Computed values

Task: estimate the r2SCAN+SOC result for LaAl2Si2 (I4/mmm).
Answer: electronic density of states near the Fermi level (within about 0.4 eV) 0.471 states/eV per atom

Q: What does HISS give for Nb2TiMoC4 (I-4m2)?
A: The electronic density of states near the Fermi level (within about 0.4 eV) is 0.319 states/eV per atom.

Q: What does r2SCAN+SOC give for Zr_{Ca} in Ca2AuZn4Si3 (P-4m2) (1 in 8)?
A: The electronic density of states near the Fermi level (within about 0.4 eV) is 0.242 states/eV per atom.

Task: estimate the DFT-PBEsol result for TiPd7Cu4 (P-3m1).
Answer: electronic density of states near the Fermi level (within about 0.4 eV) 0.669 states/eV per atom, c11 282.8 GPa, c12 157.1 GPa, c13 115.7 GPa, c33 327.9 GPa and c44 24.88 GPa

Q: What does DFT-r2SCAN give for a neutral Ir-on-Zn antisite (next to 4 Ir and 6 Zn) in SrIr4Zn8 (C2/m) (26-atom cell)?
A: The electronic density of states near the Fermi level (within about 0.4 eV) is 0.434 states/eV per atom.

Task: estimate the DFT-r2SCAN result for N substituting for B in α-MoB2 (P6/mmm) (2.78% N).
Answer: electronic density of states near the Fermi level (within about 0.4 eV) 0.393 states/eV per atom

Q: What does DFT-HSE06 give for V_{Cu}× (site 2 of 3) in Cu6NbWTe8 (P-4m2) (32-atom cell) (remark: doubtful: a missing or small moment may come from starting with too little spin, or none)?
A: The electronic density of states near the Fermi level (within about 0.4 eV) is 0.353 states/eV per atom.

Task: estimate the DFT-PBEsol result for Nb substituting for Ti in TiIrZn2 (F-43m) (1 in 8).
Answer: electronic density of states near the Fermi level (within about 0.4 eV) 0.635 states/eV per atom

Q: What does r2SCAN+rVV10 give for a neutral Rh vacancy (site 1 of 2) in Ti2MnFeRh2Al2 (P-4m2) (32-atom cell) (remark: doubtful)?
A: The electronic density of states near the Fermi level (within about 0.4 eV) is 0.520 states/eV per atom, the spin polarisation near the Fermi level is -42.27 %, the net spin magnetization integrated over the cell is 7.367 μ_B and the largest local magnetic moment (spin contribution) is 2.470 μ_B.

Task: estimate the mBEEF result for Au_{Cu} (next to 6 Cu and 6 Ir) in Ir3PtCu4 (C2/m) (1 in 16).
Answer: electronic density of states near the Fermi level (within about 0.4 eV) 1.088 states/eV per atom

Task: estimate the DFT-PBEsol result for W2Co3 (Fdd2).
Answer: electronic density of states near the Fermi level (within about 0.4 eV) 0.908 states/eV per atom

Q: What does DFT-r2SCAN give for Pt2CoNiGa2 (P-1)?
A: The electronic density of states near the Fermi level (within about 0.4 eV) is 0.399 states/eV per atom, the spin polarisation near the Fermi level is -24.71 %, the largest local magnetic moment (spin contribution) is 1.768 μ_B and the mixing enthalpy with respect to C2/m PtNiGa and C2/m PtCoGa is -4.515 meV atom⁻¹.

Q: What does DFT (LDA) give for Mn7P4 (P-6m2)?
A: The electronic density of states near the Fermi level (within about 0.4 eV) is 0.834 states/eV per atom, the spin polarisation near the Fermi level is 1.05 % and the largest local magnetic moment (spin contribution) is 3.682 μ_B.

Task: estimate the r2SCAN+rVV10 result for V_{Ga}× (5-fold site) in Y4FeGa12 (Im-3m) (34-atom cell).
Answer: electronic density of states near the Fermi level (within about 0.4 eV) 0.332 states/eV per atom, spin polarisation near the Fermi level -12.97 % and largest local magnetic moment (spin contribution) 2.665 μ_B

Q: What does v2-sregTM give for Ba3CaSn2O9 (P-3m1)?
A: The electronic density of states near the Fermi level (within about 0.4 eV) is 0.818 states/eV per atom.

Task: estimate the DFT-PBEsol result for vanadium at the tantalum position in TaWGe (P31m) (1 in 9).
Answer: electronic density of states near the Fermi level (within about 0.4 eV) 0.435 states/eV per atom